ZnO, Al_Zn-Sn_Zn associate, charge +1, Cs symmetry, atom: the defect's Al, with 4 O as neighbours
functional: r²SCAN
remark: the structure may be metastable in r2SCAN
on-site force constant (stiffest axis, with all other atoms held): 26.9 eV/Å²
on-site force constant (middle axis, with all other atoms held): 25.8 eV/Å²
on-site force constant (softest axis, with all other atoms held): 24.0 eV/Å²

m-ZrO2, Al_Zr-C_O associate, charge +2, at a 3-fold site of O, C1 symmetry, atom: the defect's Al, with 4 O and 1 C as neighbours
functional: r²SCAN
on-site force constant (stiffest axis, with all other atoms held): 29.6 eV/Å²
on-site force constant (middle axis, with all other atoms held): 19.1 eV/Å²
on-site force constant (softest axis, with all other atoms held): 15.0 eV/Å²